Computed values

[DFT-r2SCAN] Mo3.75Ta1.25Si3 in I4/mcm, statistically disordered mixed crystal: mixing energy = -9.0 meV atom⁻¹, enthalpic interaction parameter = -0.077 eV per shared site, volumetric mass density = 9.53 g/cm3, relative excess volume V^E/V_Vegard = 0.0 %
[r2SCAN+rVV10] In2.5Ga4.5Te10 in R32, random alloy: mixing energy = 4.9 meV atom⁻¹, enthalpic interaction parameter = 0.051 eV per shared site, volumetric mass density = 5.51 g/cm3, relative excess volume V^E/V_Vegard = 0.4 %